AlGaN2 [P3m1], P3m1-type order, 17% pairs of dissimilar atoms by PBEsol => formation energy per atom -1.1 eV/atom